Computed values

- AgGaPo2 (P3m1): r2SCAN+rVV10 theoretical density 7.29 g/cc, energy relative to competing phases 145 meV/atom, cohesive energy 2.76 eV/atom, total density of states (TDOS) at EF 0.30 per eV per atom
- FeAl3 (P4/mmm): r²SCAN theoretical density 4.17 g/cc, energy relative to competing phases 117 meV/atom, cohesive energy 3.97 eV/atom, total density of states (TDOS) at EF 0.18 per eV per atom [expt.: FeAl3 (C2/m): density 3.89 g/cm³]
- NiPd₂Zn (Fm3̄m, cubic): r²SCAN theoretical density 10.41 g/cc, energy relative to competing phases 78 meV/atom, cohesive energy 3.86 eV/atom, total density of states (TDOS) at EF 0.61 per eV per atom
- TiTa3C (P21/m): r²SCAN theoretical density 13.06 g/cc, energy relative to competing phases 42 meV/atom, total density of states (TDOS) at EF 0.79 per eV per atom
- Mo₄C (P4/nmm, tetragonal): r²SCAN theoretical density 9.71 g/cc, energy relative to competing phases 91 meV/atom, cohesive energy 6.02 eV/atom, total density of states (TDOS) at EF 0.43 per eV per atom
- BaSrAu₂As₂ (Pnnm, orthorhombic): r2SCAN+rVV10 theoretical density 8.27 g/cc, energy relative to competing phases 11 meV/atom, cohesive energy 4.04 eV/atom, total density of states (TDOS) at EF 0.03 per eV per atom
- ZnIn₂P₂Te (Imm2, orthorhombic): r2SCAN+rVV10 theoretical density 5.11 g/cc, energy relative to competing phases 5 meV/atom, cohesive energy 3.17 eV/atom
- CuGaO (C2/m, monoclinic): r²SCAN theoretical density 7.28 g/cc, energy relative to competing phases 58 meV/atom, cohesive energy 4.34 eV/atom, total density of states (TDOS) at EF 0.12 per eV per atom
- SrFe₄V₂O₁₂ (R3̄, rhombohedral): r2SCAN+U theoretical density 4.54 g/cc, energy relative to competing phases 100 meV/atom
- GdScO3 (Pnma): r²SCAN theoretical density 6.65 g/cc, energy relative to competing phases -6 meV/atom, cohesive energy 7.10 eV/atom [expt.: density 6.638 g/cm³ (perovskite, from unit-cell volume)]
- MgCdSi (P6₃mc, hexagonal): r²SCAN theoretical density 4.42 g/cc, energy relative to competing phases 170 meV/atom, cohesive energy 2.42 eV/atom, total density of states (TDOS) at EF 0.13 per eV per atom
- HoMn₂Si₂ (I4/mmm, tetragonal): r²SCAN theoretical density 7.05 g/cc, energy relative to competing phases -56 meV/atom, total density of states (TDOS) at EF 0.37 per eV per atom